First-principles data

[PBEsol+D3(BJ)] Li2CaSi(110) [P4/mmm], thickness t = 7.5 Å (remark: doubtful: it includes the strain energy of another functional's geometry): surface energy = 0.7 J/m2
[LDA] zinc-blende SnGe: bulk modulus = 56 GPa
[PBE] MoGe(10-10) [P6/mmm], thickness t = 6.2 Å: density of states within about 0.2 eV of the Fermi level = 0.771 states/eV per atom
[SevenNet-0+D3(BJ) (machine-learned potential)] GaAlAsSb [R3m], neutral interstitial As (As_i), 28 atoms per supercell, pure elements as reference: defect formation energy = 1.8 eV